Calculated properties

With r2SCAN+rVV10, we obtain for the etch step (*Ge)GeH3 + H2O(g) → *GeH + GeH3(OH)(g) (H2O breaking the last Ge-Ge back bond) on slab of Ge(111) whose top-layer atoms are each capped with one H (1.25 nm² cell) a Ge-O distance at the transition state (a bond that the reaction forms) of 2.02 Å, a Ge-H distance at the transition state (a bond that the reaction forms) of 2.25 Å, a scissile O–H bond length in the transition structure of 1.01 Å and a TS bond distance of the Ge–Ge bond cleaved in the reaction of 3.14 Å. Calculations on the cleavage of the Ge–O bond of GeH3-OH by F⁻ in water (3 further explicit waters, etchant at 1 mol/L, associative path) with PBE0-D3(BJ)/SMD//B3LYP-D4 (remark: this method missed its lab check; rough, as its top isn't a saddle) yield a log10 k (Eyring, per bond, k in s⁻¹, 25 °C, 1 M etchant) of -2.1. Calculations on gaseous CoS (name: cobalt monosulfide) with binary-encounter-Bethe (BEB) theory on Hartree-Fock orbitals with an ωB97M-V threshold (remark: not checked against measurements) yield a total electron ionization cross section at 10 eV of 0.433 Å², a total electron ionization cross section at 12 eV of 1.35 Å², a total electron ionization cross section at 15 eV of 2.60 Å², a total electron ionization cross section at 20 eV of 4.22 Å², a total electron ionization cross section at 30 eV of 6.17 Å² and a total electron ionization cross section at 50 eV of 7.54 Å². Calculations on a pair of substitutional copper (replacing aluminum) and interstitial boron atoms in cubic aluminium (Fm-3m) (108-site supercell) with RPBE on rescaled r2SCAN geometries (remark: not checked against measurements; may not be converged with the k-mesh) yield an Eb of the most stable configuration found (Eb > 0 for attraction) of 0.042 eV. Calculations on the reaction CH3CH(CH3)OH* → CH3CH(CH2)OH* + H* on Mo(110) precovered with 4.5 N(CH3)2 per nm² (1.12 nm² cell) with RPBE//rev-vdW-DF2 (remark: the layer rearranges into a higher form than its reference, and a lower one may exist) yield an apparent activation barrier, referenced to the gas-phase reactant of 2.52 eV. With r2SCAN on HSE06 geometries, we obtain for a Sn_Si-Hf_Si pair in α-quartz silicon(IV) oxide (P3221) (charge -1, spin 1/2, about C1 symmetry, nucleus: O with 1 Si at 1.59 Å and 1 Sn at 1.99 Å, 1.99 Å from the atom with the most spin) (remark: a lower, rearranged state exists; in a test radical the isotropic part was over 25% off the all-electron value) an isotropic ¹⁷O HFCC of -51.8 MHz and an anisotropic part b of the ¹⁷O hyperfine interaction (A∥ = a_iso + 2b) of -9.61 MHz. With rev-vdW-DF2//r2SCAN+rVV10, we obtain for C2H6 adsorbate on a hydroxylated In2O3(111) surface (bixbyite structure) with a bridging OH coverage of 3.4 per nm² (coverage 0.56 per nm², intact) (remark: not checked against measurements) an adsorption energy, defined as E(adsorbate/surface) − E(surface) − E(free adsorbate) of -0.28 eV. With r2SCAN meta-GGA, we obtain for a freestanding 1.14-nm-thick (001)-oriented thin film of tetragonal tantalum monophosphide (I41md) (8 atomic layers, unlike faces with the top one Ta-terminated, with 9 F atoms/nm² adsorbed in an ordered layer on the top face, 300 K, current along the more conductive in-plane <100> axis) (remark: not checked against measurements) a ballistic Landauer conductance per unit width at μ − EF = -0.2 eV of 8.81 G₀/nm, a ballistic Landauer conductance per unit width at μ − EF = -0.1 eV of 7.79 G₀/nm, a ballistic Landauer conductance per unit width at μ − EF = +0.1 eV of 6.34 G₀/nm and a ballistic Landauer conductance per unit width at μ − EF = +0.2 eV of 4.74 G₀/nm. Calculations on an S atom (bonded to H and C, and to Hf of the surface) of intact adsorbed MeSH on fluorinated monoclinic HfO2(-111) with a surface F density of 18.3 × 10¹⁴ cm⁻² (coverage 0.76 per nm²) with HSE06 ΔSCF on r2SCAN+rVV10 geometries (remark: not checked against measurements; the surface is metastable, as it has a lower form; a bond of the surface opens) yield a core-level S 2p3/2 binding-energy shift (relative to S bonded to H and C in gaseous MeSH) of 0.62 eV. With HSE06 hybrid DFT, we obtain for Cd on Ga's site next to a vacancy of P in zinc-blende GaP (F-43m) (charge +1, spin 1/2, about Cs symmetry, nucleus: Ga with 3 P at 2.32 Å, with the most spin, mean of 2 alike) (remark: this charge is never the stable one; the isotropic part lacks core polarization) an isotropic hf interaction constant a of ⁶⁹Ga of 86.9 MHz and a ⁶⁹Ga anisotropic hyperfine parameter b (A∥ = a + 2b) of 33.3 MHz. With optB88-vdW//rev-vdW-DF2, we obtain for HCOOH* → HCOO* + H* on Ru(10-15) with 0.6 p-cymene molecules per nm² preadsorbed (1.69 nm² cell, cymene: p-cymene) (remark: the same calculation in rev-vdW-DF2 missed its lab check on clean surfaces' barriers; the search may have missed a lower arrangement of the layer) a transition-state energy relative to the separately adsorbed products of 1.99 eV. Calculations on gaseous ScCl2(thf) (name: dichloro(tetrahydrofuran)scandium) with ωB97M-V//ωB97X-D3(BJ) (remark: not checked against measurements; spin-contaminated) yield an AEA (anion consists of loosely bound fragments) of 0.19 eV. With r2SCAN meta-GGA, we obtain for substitutional V on the Al site at a mixed-type threading dislocation with b = a + c in hexagonal aluminium nitride (P63mc) (Burgers vector 1/3⟨11-23⟩, line along [0001], glide plane (1-100), lowest core structure found, one defect per 10.0 Å of line) (remark: this method missed its lab check in Si; may not be converged with the cell's size) a binding energy to the dislocation in charge state 0 (positive = attractive) of 1.13 eV, a binding energy to the dislocation in charge state +2 (positive = attractive) of 1.93 eV, a binding energy to the dislocation in charge state +1 (positive = attractive) of 1.35 eV and a binding energy to the dislocation in charge state -1 (positive = attractive) of 2.31 eV. With r2SCAN+rVV10, we obtain for the Ir(111)/Pca2_1-Hf0.5Zr0.5O2(111)/Ir(111) junction in short circuit (6 cation planes thick, ordered alloy, fcc Ir strained to fit the film, abrupt single-domain model, polarization counted from cubic fluorite, with 1/2 N added for each outermost cation at its top interface, polarized away from the top interface) (remark: not checked against measurements) a polarization along the film normal for the mid-film structure at zero electric field, with respect to cubic fluorite of 25.8 μC/cm², an electric flux density D at mid-thickness of the film of 24.2 μC/cm², an εzz at the film center (relative to bulk at the same in-plane lattice) of 0.1 % and a bulk ⟨Δz⟩ (mean out-of-plane polar cation–anion offset) of 0.17 Å. With HISS, we obtain for a V_O-Mg_Al pair in α-aluminum(III) oxide (net spin 1 μB at charge 0 and 0 μB at charge -1) (remark: such values missed their lab check) a vertical emission energy for radiative electron capture at charge state 0 of 2.36 eV, a vertical electron photoionization energy of the defect in charge state -1 of 5.76 eV, a vertical emission energy for radiative capture of a hole by the defect in charge state -1 of 3.68 eV and an E_abs for hole photoemission to the valence band from q = 0 (vertical) of 7.08 eV. With r2SCAN+rVV10, we obtain for Fe_2 on TiN(111):F, with F in all sites of the next N layer (remark: an idealized termination; this method missed its lab check; reactions weren't searched for, so a lower one may exist) a ΔE (surface-bond-breaking vs lowest-energy intact configuration) of -1.54 eV. With ωB97X-D3(BJ), we obtain for the homogeneous gas-phase protolytic reaction between Ta(CH3)3Cl2 and CH3SH producing Ta(CH3S)(CH3)3Cl and HCl an entropy of activation at 298 K and 1 bar (singlet pathway, from separated reactants) of -170.3 J/(mol K) and a ΔZPE‡ (singlet, relative to separated reactants) of -2.0 kJ/mol. Calculations on the removal of one surface atom as SiCl4(g) on β-Si3N4(0001) with 6.0 OH and 6.0 NH per nm², after adsorbing 5.3 HCl per nm² (1.50 nm² cell) with HSE06//r2SCAN+rVV10 (remark: not checked against measurements; a rebuilt layer, which a real surface needn't reach; an upper bound; the starting surface has a lower form) yield a minimum removal energy over the sites sampled, any ligands coming from the surface of 4.13 eV. Calculations on the reaction O-H* + O-GaCl2* → (O)2GaCl* + HCl (later ligand exchange; following O-H* + GaCl3 → O-GaCl2* + HCl; the grafted Ga is bonded to one O and two OH of the surface) on hydroxylated (010) surface of β-Ga2O3 with terminal and bridging OH densities of 5.8 and 5.8 nm⁻², respectively (1.37 nm² cell) with r2SCAN+rVV10 (remark: the saddle may be that of another motion) yield a transition-state Bader charge of the reacting O atom of -1.27 e, a transition-state Bader charge of the reacting H atom of 0.34 e and a transition-state Bader charge of the reacting Cl atom of -0.33 e. Calculations on F⁻-promoted Si–O bond hydrolysis of the SiO2 cluster model Si(OSiH3)2F-OSiH3 in water (3 further explicit waters, etchant at 1 mol/L, associative path) with r2SCAN-D4/SMD//B3LYP-D4 (remark: this method missed its lab check; in ωB97M-V/SMD it lies below a neighboring minimum, so is no barrier from that side) yield a Gibbs free energy change at 25 °C from the separated reactants to the third transition state (2 H transfers) of 36.1 kJ/mol. Calculations on chlorine substituting for oxygen in amorphous InGaZnO4 with a low density of 5.53 g/cm³ (at an O site originally bonded to Ga at 1.87 Å, In at 2.11 Å, In at 2.24 Å, In at 2.42 Å) with HSE06 (relaxed in HSE06) (remark: a learned potential made the glass; not checked against measurements; one site in one model; includes a lasting rearrangement of the glass) yield a Fermi level, counted upwards from the conduction band minimum, at which the ion takes two electrons and parts into a neutral O vacancy and a distant ion (charge +1) of 0.21 eV. Calculations on a Ta_i center in cubic scandium sesquioxide (with the pure elements as reservoirs) with r2SCAN with HSE06 band edges (remark: a lower state may be missing; an unsure finite-size correction; not checked against measurements) yield a formation energy with the Fermi level at midgap of 2.83 eV and an energetically most favorable charge state, Fermi level halfway between VBM and CBM of 4 e. With rev-vdW-DF2, we obtain for (CH3)2NNH2* dissociation to N(CH3)2* + NH2* on Ir(111) with 3.1 acac/nm² preadsorbed (1.61 nm² cell, acac: acetylacetonate) (remark: this method missed its lab check on clean surfaces' barriers; the layer has a lower arrangement that the search missed; the layer rearranges into a higher form than its reference, and a lower one may exist; the search may have missed a lower arrangement of the layer; any barrier to entering the layer is left out) an apparent activation barrier, referenced to the gas-phase reactant of -0.20 eV. Calculations on a freestanding 1-nm-diameter nanowire oriented along the [0001] direction of hexagonal rhenium (P63/mmc) (24 atoms per repeat) with RPBE on rescaled r2SCAN geometries (remark: not checked against measurements) yield an excess energy with respect to bulk at 0 K of 1.095 eV per atom and a surface excess energy based on nominal area at 0 K of 2.94 J/m^2.